{"compound": "monoclinic hafnium oxide", "system": "nitrogen-vacancy pair (N_O–Vac_O), O sites: CN = 3 to Hf, d_avg = 2.08 Å, and CN = 3 to Hf, d_avg = 2.08 Å, M = 1 μB (q = +2), 0 μB (q = +1), metastable at q = +1", "method": "r²SCAN", "remark": "one charge is never the lowest (negative U); the host also self-traps holes; such barriers missed their lab check, and real ones can be far lower", "nonradiative hole capture barrier in the Marcus approximation, charge state +1 before capture [eV]": 0.00}
{"compound": "reaction Ru(C6H6)(chd)* → Ru(cyclo[CH2CHCHCHCHCH])(C6H6)* + H* on Ru(10-11)", "system": "chd: 1,3-cyclohexadiene", "method": "harmonic transition-state theory on RPBE//rev-vdW-DF2", "remark": "an adsorbate's ring lies on the surface, and has nearly left its metal", "log10 of the backward rate constant in site⁻¹ s⁻¹ at 300 °C and unit coverages": -14.5}
{"compound": "fluorine substituting for oxygen in amorphous indium gallium oxide with In:Ga = 1:2", "system": "on O site, pre-defect bond distances to Ga/In/In = 1.84/2.11/2.19 Å", "method": "DD-PBE0", "remark": "a learned potential made the glass; not checked against measurements; one site in one model", "Fermi level, counted upwards from the conduction band minimum, at which the ion takes two electrons and parts into a neutral O vacancy and a distant ion (charge +1) [eV]": -0.12}
{"compound": "cubic Mg3CdTe4", "space_group": "P-43m, No. 215", "system": "bromine on the tellurium site (Br_Te), chemically ordered alloy", "method": "r²SCAN+rVV10", "unpaired electron count at charge +1": 0.0, "unpaired electron count at charge 0": 1, "unpaired electron count at charge -1": 0.0}
{"compound": "Ta in the symmetric tilt Σ3(112)/[1-10] GB of fcc Ir", "system": "1 solute atom per 0.72 nm²", "method": "GGA-PBEsol", "remark": "the same calculation in r2SCAN missed its lab check", "segregation energy at the preferred site with respect to the substitutional position in bulk Ir (negative = exothermic) [eV]": 0.13}
{"compound": "gas-phase dissociative ionization e⁻ + CrCp(CO)2(NO) → Cr(CO)2(NO) + Cp⁺ + 2 e⁻", "method": "r²SCAN-D4//ωB97X-D3(BJ)", "remark": "not checked against measurements; the double hybrid and the other functionals disagree", "reaction threshold energy from thermochemistry at 0 K [eV]": 13.01}
{"compound": "(111) face of bare aluminum", "system": "ordered monolayer of the carboxylic acid C12H24O2 (R-COOH → RCOO* + ½ H2, R = undecyl), molecular coverage 4.15 nm⁻², 2 per periodic cell", "method": "optB88-vdW on rev-vdW-DF2 geometries", "remark": "not checked against measurements; a thicker slab binds a little more weakly", "reaction energy per molecule relative to the uncoated surface and gas-phase molecules (negative = favorable) [eV]": -3.12}
{"compound": "baddeleyite (zirconia)", "system": "copper on the zirconium site (Cu_Zr), total magnetic moment 2 μB for q = +1 and 1 μB for q = 0", "method": "HSE", "remark": "the same atoms are lower as another defect; from an extrapolated curve; such values missed their lab check", "E_rel (q = +1, from the q = 0 geometry) [eV]": 0.95, "S_HR in charge state +1, from the geometry of charge state 0": 27}
{"compound": "C2H4 adsorbed on the clean In0.5Ga0.5As(110) surface", "system": "coverage 0.69 × 10¹⁴ cm⁻², molecular state", "method": "r²SCAN+rVV10", "remark": "this method missed its lab check; the alloy is an ordered stand-in", "adsorbate binding energy E_b (more negative = stronger binding) [eV]": -0.57}
{"compound": "beta-Ga2O3", "space_group": "C2/m", "system": "N on O's site next to interstitial Ga, charge +1, spin 1/2, on the O site with 3 Ga at a mean 1.87 Å, about Cs symmetry, nucleus: O with 4 Ga at 1.89 to 2.18 Å, 3.06 Å from the atom with the most spin", "method": "HSE", "remark": "this charge is never the stable one", "¹⁷O hyperfine coupling (A_xx + A_yy + A_zz)/3 [MHz]": -68.1, "electron–nuclear dipolar coupling constant T for ¹⁷O (A∥ = A_iso + 2T) [MHz]": -8.82, "electric quadrupole interaction constant eQV_zz/h of O-17 [MHz]": -2.57, "η_Q": 0.66, "spin-up minus spin-down electron count in the atom's Voronoi cell [electrons]": 0.060, "spin-up minus spin-down s occupation in the atom's PAW sphere [electrons]": 0.008}
{"compound": "zinc-blende SiGe", "space_group": "F-43m", "system": "Ni on Si's site, an ordered alloy, charge -1, spin 1/2, about Cs symmetry, nucleus: Ge with 1 Ni at 2.29 Å and 3 Si at 2.35 to 2.43 Å, 2.29 Å from the atom with the most spin", "method": "DD-PBE0 on HSE06 geometries", "remark": "not the lowest state that a search found; not HSE06's ground state; the isotropic part lacks core polarization", "isotropic ⁷³Ge hyperfine constant [MHz]": 7.99, "⁷³Ge dipolar hyperfine constant T (A∥ = a_iso + 2T) [MHz]": 1.15}
{"compound": "amorphous In-Ga-Zn oxide (In:Ga:Zn = 2:1:2)", "system": "O atom (bonded to 3 In and 1 Zn; to 2 In and 1 Zn without the defect; 2.72 Å from the defect) at an O vacancy (charge +2; the missing O was bonded to 3 In; nearest metals In at 2.3 Å, In at 2.4 Å, In at 2.5 Å, Zn at 3.2 Å and In at 3.4 Å)", "method": "r²SCAN", "remark": "such values missed their lab check; a learned potential made the glass; includes a lasting rearrangement of the glass", "oxygen-17 quadrupolar coupling C_Q [MHz]": 3.06, "asymmetry parameter η of the electric field gradient tensor": 0.57}
{"compound": "face-centered cubic cobalt", "system": "substitutional silver (Ag_Co)", "method": "GGA-PBEsol", "remark": "the same calculation in RPBE missed its lab check", "diagonal component of the isotropic elastic dipole tensor, P_11 = P_22 = P_33 (positive for lattice expansion) [eV]": 9.4}
{"compound": "bare alpha-Al2O3 (0001)", "system": "C atom (bonded to 3 H and B, and to Al of the surface) of intact adsorbed BMe3, surface concentration Γ = 0.73 nm⁻²", "method": "PBEsol ΔSCF on r²SCAN+rVV10 geometries", "remark": "its lab check passed, but had no case like this", "C 1s BE (vs. E_vac of the adsorbate-free surface, one-point calibration to experiment) [eV]": 289.78}
{"compound": "bare Ge(100), with buckled dimers (p(2×2))", "system": "N atom (in NH2; bonded to 2 H, and to Ge of the surface) of the adsorbed product of the step NH3 → NH2* + H* (NH3 dissociates at a bond to H), coverage 0.78 per nm²", "method": "PBEsol ΔSCF on r²SCAN+rVV10 geometries", "remark": "not checked against measurements; the product may have lower forms", "N 1s core-level shift with respect to N bound to 3 H atoms in gaseous NH3 [eV]": -2.95}
{"compound": "the aqueous conversion of [Cd(C2H3O2)(OH)(H2O)3] (octahedral, singlet, ligand bound by 2 carboxyl O) to [Cd(C2H3O2)(OH)(H2O)4] (octahedral, singlet, ligand bound by 1 carboxyl O)", "system": "balanced by liquid water; ligand, in any protonation state: acetate", "method": "ωB97M-V/SMD//B3LYP-D4 with 12 explicit outer waters and a learned potential's vibrations", "remark": "not checked against measurements; unsure by about 10 kJ/mol", "standard ΔG at 25 °C [kJ mol⁻¹]": 1.0}